Calculated properties

1. wurtzite AlN (P63mc), Be on Al's site next to O on N's site, charge 0: r2SCAN meta-GGA N Bader charge (mean of 2 atoms, 4.0 Å from defect centre) -2.40 e
2. bare TiN(100), N atom (in C12H29N3Ta; bonded to 2 C and Ta) of the adsorbed product of the step Ta(NtBu)(NEt2)3 → Ta(NtBu)(NEt2)2* + NEt2*, coverage 0.86 per nm²: r²SCAN on r²SCAN+rVV10 geometries (remark: the product may have lower forms) Q_Bader of N (ground state) -1.27 e
3. hydroxylated α-cristobalite SiO2(101) (single silanols, 4.9 OH/nm²), N atom (in a molecule with no bond to the surface; bonded to 2 C and Mo; accepting an H bond from O; one of 2 alike) of intact adsorbed Mo(NtBu)2(NMe2)2, coverage 0.61 per nm²: r²SCAN on r²SCAN+rVV10 geometries Q_Bader of N (ground state) -1.21 e, Bader charge of N with the core hole (hole charge included) -1.16 e, adsorbate Bader electron gain in the core-hole state (overstates charge transfer) 0.07, initial-state N 1s CLS range over like atoms (max − min) 0.15 eV
4. distorted, bare (100) slab of cubic TaN, N atom (in C2H6N; bonded to 2 C, and to Ta of the surface) of reacted Sn(NMe2)4 (split into C6H18N3Sn (on Ta) and C2H6N (on Ta)), coverage 0.65 per nm²: r²SCAN on r²SCAN+rVV10 geometries (remark: the thin slab distorts; the surface is metastable, as it has a lower form; other products may be lower) Q_Bader of N (ground state) -1.26 e, Bader charge of N with the core hole (hole charge included) -1.19 e, adsorbate Bader electron gain in the core-hole state (overstates charge transfer) 0.54